{"formula": "GaInLa2", "sg": "P4/mmm", "case": "(001) facet, La-terminated, with Ga beneath", "xc": "r2SCAN", "workfunction [eV]": 3.16}
{"formula": "LaCuIn", "sg": "P-62m", "case": "(11-21) surface, ending in CuIn over La", "xc": "r2SCAN", "workfunction [eV]": 3.74}
{"formula": "AuNiF", "sg": "Cmc2_1", "case": "(021) facet, terminated by half a layer of Au, with F beneath", "xc": "r2SCAN", "workfunction [eV]": 5.79}
{"formula": "SrBaAs6", "sg": "Cm", "case": "(110) facet, terminated by half a layer of Ba, with As beneath", "xc": "r2SCAN+rVV10", "workfunction [eV]": 2.85}
{"formula": "GaCaN", "sg": "P4/nmm", "case": "(100) facet, terminated by half a layer of GaCaN, with GaCaN beneath", "xc": "r2SCAN", "workfunction [eV]": 3.23}
{"formula": "CoAg6F12", "sg": "R-3", "case": "(10-11) facet, terminated by 2 F, with Ag beneath", "xc": "r2SCAN", "workfunction [eV]": 6.29}
{"formula": "Mn2As (dimanganese arsenide)", "sg": "P4/nmm", "case": "(101) facet, As-terminated, with Mn beneath", "xc": "r2SCAN", "workfunction [eV]": 4.75}
{"formula": "SnZn2GeN4", "sg": "I-4", "case": "(001) facet, terminated by Sn (out of ZnSn), with 2 N beneath", "xc": "r2SCAN", "workfunction [eV]": 5.16}
{"formula": "Au2PtMgO4", "sg": "P2/m", "case": "(001) facet, terminated by 2 Au, with 2 O beneath", "xc": "r2SCAN", "workfunction [eV]": 5.45}
{"formula": "Rh5TiMg2B2", "sg": "P4/mbm", "case": "(110) facet, terminated by half a layer of Rh, with Mg2Rh2B2 beneath", "xc": "r2SCAN", "workfunction [eV]": 4.16}
{"formula": "Cu2Bi2O2TeS", "sg": "P4mm", "case": "(100) facet, BiCuOTe-terminated, with BiCuOS beneath", "xc": "r2SCAN", "workfunction [eV]": 3.99}
{"formula": "V12O29", "sg": "C2/m", "case": "(401) facet, terminated by O (out of VO), with O, V (out of VO) and O beneath", "xc": "r2SCAN", "workfunction [eV]": 6.54}
{"formula": "GaMn5Se8", "sg": "F-43m", "case": "(100) facet, Ga-terminated, with Mn2Se2 beneath", "xc": "r2SCAN", "workfunction [eV]": 5.25}
{"formula": "Ru2LaGeP", "sg": "I4mm", "case": "(101) facet, P-terminated, with Ru beneath", "xc": "r2SCAN", "workfunction [eV]": 4.55}
{"formula": "Mn2K3O8", "sg": "R-3m", "case": "(10-11) facet, terminated by half a layer of K, with K and O beneath", "xc": "r2SCAN", "workfunction [eV]": 3.90}
{"formula": "Al5Rh2", "sg": "P6_3/mmc", "case": "(10-11) facet, Al-terminated, with Al and 2 Rh beneath", "xc": "r2SCAN", "workfunction [eV]": 4.37}